First-principles data

Within r2SCAN molecular dynamics, one impact of a neutral 5 eV Cl atom on bare Ru(0001) (incident along the normal, on a line that passes 0.77 Å from Ru at the top and 1.30 Å from Ru 2.0 Å below the top, slab at 0 K) (remark: the total energy wasn't well conserved; one trajectory, not a mean) is found to have a largest recoil energy imparted to any one ruthenium atom of the target of 3.16 eV.